Calculations on gaseous AlH2I (name: dihydridoiodoaluminium) with CCSD(T)//ωB97X-D3(BJ) (remark: not checked against measurements) yield a vertical electron affinity of 0.29 eV, an adiabatic electron affinity (AEA) of 0.89 eV and an E(neutral) − E(anion) at the anion's equilibrium geometry of 1.71 eV.

With r2SCAN+rVV10 on rev-vdW-DF2 geometries, we obtain for an ordered monolayer of the thiol C8H18S (R-SH → RS* + ½ H2, R = octyl) on clean W(110) (remark: this kind of calculation missed its lab check) a SAM packing density with the lowest energy per adsorbate (3.54 vs 4.04 vs 4.72) of 3.54 molecules/nm².

With rev-vdW-DF2, we obtain for CO/Mo(110) with 8.9 CO nm⁻² preadsorbed (A = 1.12 nm²) (remark: this method missed its lab check on clean surfaces) an Ead (negative = bound) of -1.72 eV and an E_ads − E_ads(clean surface), positive if weaker of 0.26 eV.

With RPBE, we obtain for a silicon dangling bond back-bonded to three silicon atoms near the interface of HfO₂ with Si(001) (0.6 Å into the Si from interface 1, the upper (001) face of Si against HfO2, total charge 0, reaction: Si-H → bare Si + H in a nearby bond) (remark: one path at one site in one model; the same calculation in HSE06 missed its lab check) a forward activation energy of 2.15 eV.

With scalar-relativistic r2SCAN, we obtain for an isolated pair of neutral K and Tc atoms (lowest electronic state found, positive if the Tc end is positive) a μ at 2 Å separation of -5.64 D, a μ at 2.2 Å separation of -5.72 D, a μ at 2.4 Å separation of -5.62 D and a μ at 2.6 Å separation of -5.67 D.

Calculations on wurtzite Al0.67Sc0.33N with Si on 6.25% of the cation sites and compensating vacancies on 2.08% of the cation sites (stress-free, one quasi-random Al28Sc16Si3N48 cell) with DFT-r2SCAN (remark: not checked against measurements) yield a unit-cell edge length a of 3.249 angstrom and a lattice constant c of 5.035 angstrom.

Calculations on the reaction Si-O + NH3 → Si-NH2 + H-O of one molecule with one Si-O bond in Al₂SiO₅ in the amorphous state (at one 1.57 Å bond of the attacked SiO4 unit, selected for low transition-state energy, the leaving O bridging 1 Si and 1 Al at an angle of 147°) with r2SCAN on r2SCAN+rVV10 geometries (remark: barely checked against measurements; a learned potential made the glass; other bonds change too; probably about 0.2 eV too low, to judge by coupled cluster on molecules; the search is unsure in glasses with a metal; includes the molecule's move from another atom, where it may react more easily; the attacked bond doesn't fully break) yield an energy barrier relative to the most stable pre-reaction complex at the bond of 1.48 eV.

With DFT (LDA), we obtain for CaTiO₃ (perovskite) ((001) film pseudomorphic on SrVO₃, P21/m phase, pseudocubic notation with a ≤ b) (remark: not checked against measurements) a unit-cell edge length a of 3.776 angstrom, a length of lattice vector b of 3.776 angstrom, a lattice parameter c of 3.765 angstrom, a volume per f.u. of 53.67 Å³, an average bond angle at anions shared by neighboring octahedra of 153.1 degrees and a maximum lattice angle deviation from 90° of 1.2 degrees.